Compound & Space group & System & Method & Nearest-neighbour distance d$_{NN}$ of As (neighbour: N), charge +6 [angstrom] & Arsenic displacement from the lattice site in the +6 charge state [angstrom] & Nearest-neighbour distance d$_{NN}$ of As (neighbour: Al), charge +1 [angstrom] & Arsenic displacement from the lattice site in the +1 charge state [angstrom] & Nearest-neighbour distance d$_{NN}$ of As (neighbour: Al), charge 0 [angstrom] & Arsenic displacement from the lattice site in the 0 charge state [angstrom] \\
\hline
ScAl$_{7}$N$_{8}$ & Cm, monoclinic & As replacing N, an ordered alloy, on the 2a site with 4 Al neighbours at a mean 1.94 Å & DD-RSH-CAM & 1.83 & 1.48 & 2.32 & 0.09 & 2.29 & 0.07 \\